amorphous InGa3Zn2O8 with an amorphous HfO2 overlayer, O atom (bonded to 1 H at 0.98 Å and 2 Hf at 2.22 to 2.40 Å; bonded to the added H; 0.7 Å into the amorphous InGa3Zn2O8 from the interface) at interstitial H (charge +1; 0.9 Å into the amorphous InGa3Zn2O8 from the interface) in a stack; HSE06 ΔSCF (remark: atoms' shifts narrowly missed their lab check; one small model of the interface); O 1s binding energy shift with respect to the same atom without the defect: 1.70 eV
amorphous In-Ga-Zn oxide (In:Ga:Zn = 3:2:1), O atom (bonded to 1 In and 2 Ga at 1.84 to 2.11 Å), defect-free, quenched sample 3; r²SCAN with semicore states (remark: such values missed their lab check; a learned potential made the glass); ¹⁷O C_Q: 4.96 MHz
antipolar orthorhombic (Pbca) Hf0.5Zr0.5O2 with Lu on 6.25% of the cation sites and compensating vacancies on 1.56% of the O sites, clamped to the polar phase's (111) plane at -2% biaxial strain, in its own lowest orientation, one quasi-random Hf15Zr15Lu2O63 cell; r²SCAN+rVV10; mean Bader charge on Lu atoms: 2.19 e; mean Bader charge on Hf atoms: 2.72 e; mean Bader charge on Zr atoms: 2.68 e; mean Bader charge on O atoms: -1.36 e
gas-phase ion-pair formation e⁻ + ScCl2(NHtBu) → ScCl2⁻ + NHtBu⁺ (rearranged) + e⁻; CCSD(T)//ωB97X-D3(BJ) (remark: not checked against measurements; spin-contaminated); thermodynamic threshold energy at 0 K: 7.89 eV